rev-vdW-DF2 run on monoclinic CuAg3Br2Cl6 (Cm, #8) (remark: doubtful: the cells may be in different spin or electronic states, so their differences needn't come from the stated change) finished: energy of mixing from Ag2BrCl3 and Cu2BrCl3 in the Pm structure = -1.113 meV/atom